Ti3MoAl in Cmcm; DFT-r2SCAN; 450 nm reflectance 52 %; 550 nm reflectance 58 %; 633 nm reflectance 60 %; 650 nm reflectance 61 %
Ca2PdGa in P21/m; DFT-r2SCAN; plasma frequency 3.41 eV; RMS Fermi velocity 4.78 ×10⁵ m/s; ρ0λ product 23.0 ×10⁻¹⁶ Ω m²; lowest plasma frequency ωp 1.85 eV; ħω_p (max) 4.93 eV; ρ × λ (best axis) 12.2 ×10⁻¹⁶ Ω m²
MnRuSe2 in P-4m2; r2SCAN+rVV10 (remark: metallic, and in good metals electrons carry most of the heat); B/G ratio 1.49; P-wave velocity VP 3.30 km s⁻¹; shear sound velocity 1.96 km s⁻¹; vm 2.17 km s⁻¹; Debye temperature 237 K; minimum lattice thermal conductivity 0.54 W/(m K)
ScHf5N4 in C2/m; DFT-r2SCAN; incompressibility 202 GPa